Within HSE06 on r²SCAN geometries, an O atom (bonded to 3 In at 2.09 to 2.16 Å) in low-density amorphous InGaZnO4 (5.53 g/cm³) (defect-free, melt-quenched sample 3) (remark: such values missed their lab check; a learned potential made the glass) is found to have a quadrupole coupling C_Q of ¹⁷O of 3.30 MHz.